[rev-vdW-DF2] bare Al(111), ordered monolayer of the phosphonic acid C11H25O3P (R-PO(OH)2 → RPO3H* + ½ H2, R = undecyl), 3.63 molecules per nm², 1 per cell (remark: not checked against measurements): work function of the uncoated surface = 4.30 eV
[DFT-PBEsol] amorphous InGaZnO4 with 6.9 OH per nm², band of the Ga-O stretch of OH bonded to Ga (the higher in wavenumber of 2 such; one mode per cell) at the reacting site before the step O-H* + Si(OEt)4 → O-Si(OEt)3* + EtOH, 1.2 nm² cell (remark: such values missed their lab check in r2SCAN+rVV10; one small patch, and a learned potential made the glass): harmonic wavenumber = 669 cm-1
[DFT-r2SCAN] Al3Sc (space group Pm-3m), free-standing 1.3 nm thick (110) film, 9 atomic layers, both faces Al-terminated, with 4.2 Cl atoms/nm² adsorbed in an ordered layer on the top face, 300 K, current along [001] (remark: not checked against measurements): ballistic conductance per width (Fermi level shifted by -0.2 eV) = 9.36 G₀/nm, ballistic conductance per width (Fermi level shifted by -0.1 eV) = 9.82 G₀/nm, ballistic conductance per width (Fermi level shifted by +0.1 eV) = 8.74 G₀/nm, ballistic conductance per width (Fermi level shifted by +0.2 eV) = 8.10 G₀/nm
[DD-r2SCAN] sapphire (aluminum(III) oxide), Te atom occupying an O lattice site (Te_O), net spin 1 μB at charge -1 and 0 μB at charge -2 (remark: one charge is never the lowest (negative U); such values missed their lab check): relaxation energy (charge -1, from the geometry of charge -2) = 1.97 eV, Huang Rhys factor (charge -1, from the geometry of charge -2) = 29, effective phonon energy (charge -1, along the -1/-2 configuration coordinate) = 62 meV, relaxation energy (charge -2, from the geometry of charge -1) = 1.77 eV, Huang Rhys factor (charge -2, from the geometry of charge -1) = 25, effective phonon energy (charge -2, along the -1/-2 configuration coordinate) = 65 meV
[DD-PBE0 on HSE06 geometries] indium monophosphide, Ge atom occupying a P lattice site (Ge_P), charge 0, spin 1/2, about C1 symmetry, nucleus: In with 3 P at 2.54 to 2.57 Å and 1 Ge at 2.70 Å, 2.7 Å from the atom with the most spin (remark: sensitive to the k-mesh): net spin on the atom (in its Voronoi cell) = 0.092 electrons
[DFT-HSE06] O vacancy with added H near the SiO2/Si(001) interface, 1.1 Å into the amorphous SiO2 from interface 1 (remark: one site in one model; not checked against measurements): binding energy (positive if bound) relative to interstitial H 2.3 Å into the amorphous SiO2 (Fermi level at the VBM of Si) = 0.92 eV, binding energy (positive if bound) relative to interstitial H 2.3 Å into the amorphous SiO2 (Fermi level at mid-gap of Si) = 0.92 eV
[DFT-HSE06] 2H-tungsten(IV) sulfide (space group P63/mmc, No. 194), S vacancy (V_S), net spin 0 μB at charge 0 and 1 μB at charge -1 (remark: such values missed their lab check): emission width at 0 K (electron capture at charge 0) = 0.10 eV, emission width at 0 K (hole capture at charge -1) = 0.09 eV
[r2SCAN+rVV10] a shorted capacitor of polar (Pca21) Hf0.5Zr0.5O2 (001) between Ti-ended TiN(111) electrodes, 8 cation planes thick, ordered alloy, rock-salt TiN strained to fit the film, single domain, polarization counted from cubic fluorite, with Ga in place of all the outermost cations and 1/2 O removed for each outermost cation at its top interface (remark: not checked against measurements; an interface reacted; such voltages were far off in lab checks, mostly with the wrong sign): built-in voltage (top electron barrier minus bottom, at zero displacement field) = 1.37 V
[r2SCAN molecular dynamics] bare Ru(0001), one impact of a neutral 50 eV Ar atom, incident along the normal, on a line that passes 0.77 Å from Ru at the top and 1.30 Å from Ru 2.0 Å below the top, slab at 0 K, at the moment of the greatest force on the projectile (remark: one trajectory, not a mean): force on the projectile = 98.6 eV/Å, distance from the projectile to the nearest Ru atom = 1.39 Å, depth of the projectile (below the host's highest atom, negative above it) = -0.97 Å, kinetic energy of the projectile = 15.73 eV
[r2SCAN+rVV10] uncovered, distorted (100) face of TaN in its cubic phase, Ti atom (bonded to 4 O, and to N of the surface) of intact adsorbed Ti(OiPr)4, coverage 0.65 per nm² (remark: the thin slab distorts; the surface is metastable, as it has a lower form): shortest bond length Ti-O = 2.02 Å, longest bond length Ti-O = 2.12 Å, bond length Ti-N (to the surface) = 2.00 Å, height above the adsorbate-free surface's top heavy atom = 1.4 Å
[HSE06 on r2SCAN geometries] InGaZnO4 (space group R3m) doped with 3.1×10²¹ cm⁻³ Sb on 25% of the Zn sites, crystal with Ga and Zn in separate layers, periodic array of neutral dopants, at the undoped r2SCAN lattice, site symmetry 1, no spin-orbit coupling (remark: this method missed its lab check; the host is distorted throughout the cell; another form is close in energy, and other methods may prefer it): optical effective mass of the electrons = 0.733 m_e, unscreened plasma energy = 2.40 eV
[DFT-HSE06] Ga3AlP4 (space group P-43m), Au on Ga's site, an ordered alloy: lowest stable charge = -2 e
[HISS] V_P near the HfO2/InP(001) interface with In termination, 2.0 Å into the InP from interface 2, the lower cation-terminated (001) face of InP against HfO2, at a site bonded to 4 In (remark: one site in one model; a metastable level in HSE06; the same calculation in HSE06 missed its lab check): transition level above valence band of InP (+3/+2) = 0.85 eV, transition level above valence band of InP (+2/+1) = 0.50 eV
[DFT-r2SCAN] cadmium(II) selenide (space group P63mc, No. 186), wurtzite structure: Bader charge of Cd (on the site beside 4 Se) = 0.81 e, Bader charge of Se (on the site beside 4 Cd) = -0.81 e
[HSE06 ΔSCF on r2SCAN+rVV10 geometries] α-cristobalite SiO2(101) with 4.9 single silanols per nm², surface O atom (bonded to H and Si, and to In of the adsorbate; donating an H bond to O; 0.1 Å below the adsorbate-free surface's top heavy atom) beside intact adsorbed InI3, coverage 0.61 per nm² (remark: its lab check passed, but had no case like this): core-level O 1s binding energy (from the vacuum level of the adsorbate-free surface, calibrated to one measured line) = 539.08 eV, core-level O 1s binding-energy shift (relative to the substrate's own line) = 1.13 eV
[r2SCAN+rVV10] zero-bias MIM junction of FE Hf0.5Zr0.5O2(111) (Pca2_1) with Ru(0001) on both sides, 6 cation planes thick, ordered alloy, hcp Ru strained to fit the film, abrupt single-domain model, polarization counted from cubic fluorite, with Hf in place of all the outermost cations at its top interface, polarized toward the top interface (remark: not checked against measurements): shift of the top interface's electron barrier from the stoichiometric interface's = -0.10 eV